Compound, Space group, System, Method, Remark, E_f [eV]
orthorhombic Ge1 O4 Sn1, #65, "neutral hydrogen at an interstitial site (Hᵢ), 24-site supercell, all Δμ = 0 relative to the elemental phases", SevenNet-l3i5 (machine-learned potential), -, 0.53
SnSi3, R3m, "neutral Sn-on-Si antisite (next to 3 Si and 1 Sn), 28-atom cell, Si-rich", PET-MAD-S 1.6 (machine-learned potential), -, -0.59
molybdenite (molybdenum(IV) sulfide), #194, "neutral sulfur vacancy defect (VS), supercell of 24 atoms, under sulfur-rich conditions", LDA, doubtful: it includes the strain energy of another functional's geometry, 3.42
monoclinic Ge3 Mo2 Si5 W2, #6, "neutral hydrogen at an interstitial site (Hᵢ), 24-site supercell, all Δμ = 0 relative to the elemental phases", PET-OMat-S (machine-learned potential), -, 1.14
trigonal Se2 Te2 Ti1 W1, #156, "neutral tungsten antisite on the titanium site (WTi), 24-site supercell, all Δμ = 0 relative to the elemental phases", rev-vdW-DF2, -, 2.01
orthorhombic magnesium tin arsenide (Mg₆SnAs), #38, "neutral magnesium vacancy defect (VMg) (next to 2 As and 10 Mg), 32-site supercell, all Δμ = 0 relative to the elemental phases", PET-OMAD-S (machine-learned potential), -, 0.23
rhombohedral Ge1 S1 Se1 Sn1, #160, "neutral tin self-interstitial (Snᵢ), 28-site supercell, all Δμ = 0 relative to the elemental phases", optB86b-vdW, doubtful: it includes the strain energy of another functional's geometry, 2.20
tetragonal tantalum vanadium carbide (TaVC₂), #123, "neutral nitrogen at an interstitial site (Nᵢ), 32-site supercell, all Δμ = 0 relative to the elemental phases", PET-OMat-S (machine-learned potential), -, 3.94
tetragonal NbCo₂Al intermetallic, #123, "neutral aluminum antisite on the niobium site (AlNb), 32-site supercell, all Δμ = 0 relative to the elemental phases", PET-OMat-S (machine-learned potential), -, -0.33
W7Mo, P-4m2, "neutral Mo vacancy, 32-atom cell, Mo-rich", r²SCAN, -, 3.85
trigonal Al2 As1 P1, #156, "neutral arsenic vacancy defect (VAs) (site 2 of 3), 48-site supercell, all Δμ = 0 relative to the elemental phases", PBEsol+D3(BJ), doubtful: it includes the strain energy of another functional's geometry, 3.73
orthorhombic zirconium titanium nitride (Zr₃Ti₅N₄), #38, "neutral nitrogen vacancy defect (VN) (next to 4 Ti and 2 Zr), 24-site supercell, all Δμ = 0 relative to the elemental phases", PET-OMat-S (machine-learned potential), -, 4.08
hexagonal zirconium tungsten aluminum carbide (ZrWAlC), #187, "neutral carbon vacancy defect (VC), 32-site supercell, all Δμ = 0 relative to the elemental phases", GGA-PBEsol, -, 2.18
TaWC2, P-6m2, "neutral Ta-on-W antisite, 32-atom cell, from the pure elements", PET-MAD-S 1.6 (machine-learned potential), -, -1.39
tetragonal Cd1 Ga2 Ge1 N4, #82, "neutral gallium vacancy defect (VGa) (site 1 of 2), 32-site supercell, all Δμ = 0 relative to the elemental phases", MACE-MPA-0 (machine-learned potential), -, 5.98
Mg4InSb, R-3m, "neutral Sb-on-In antisite, 24-atom cell, from the pure elements", GGA-PBEsol, -, -0.32
monoclinic Ir₂PtCuAl₄ intermetallic, #6, "neutral copper vacancy defect (VCu), 32-site supercell, all Δμ = 0 relative to the elemental phases", GGA-PBE, -, 0.71
tetragonal cesium rubidium osmium oxide (CsRbOs₄O₁₂), #119, "neutral osmium vacancy defect (VOs), 36-site supercell, all Δμ = 0 relative to the elemental phases", GGA-PBEsol, doubtful, 3.83
spinel dizinc stannate, #227, "neutral oxygen vacancy defect (VO), 28-site supercell, all Δμ = 0 relative to the elemental phases", GGA-PBE, -, 2.41
chalcopyrite beryllium silicon nitride, #122, "neutral nitrogen self-interstitial (Nᵢ), 32-site supercell, all Δμ = 0 relative to the elemental phases", r²SCAN, -, 6.02
GaB6As, C2, "neutral B vacancy (site 3 of 12), 32-atom cell, from the pure elements", GGA-PBE, -, 2.04
trigonal copper gallium indium oxide (Cu₂GaInO₄), #164, "neutral copper vacancy defect (VCu), 32-site supercell, all Δμ = 0 relative to the elemental phases", PET-OMat-S (machine-learned potential), -, 0.87
HfTi3O8, Cmmm, "neutral Ti vacancy (site 2 of 2), 24-atom cell, from the pure elements", LDA, doubtful: it includes the strain energy of another functional's geometry, 16.07
H1 Si3, -, "neutral hydrogen vacancy defect (VH) in a sheet, supercell of 32 atoms, under hydrogen-rich conditions", vdW-DF2, doubtful: it includes the strain energy of another functional's geometry, 1.21